First-principles data

manganese(III) fluoride [Pnma] by r2SCAN+U+rVV10 => largest local moment 3.30 μ_B, μ_0M_s 0.93 T, energetic preference for ferromagnetism over the lowest-lying alternative ordering 6.1 meV per magnetic atom [experimental value: MnF3 (monoclinic, C2/c): ordered moment = 4 μB (for Mn, 4.2 K)]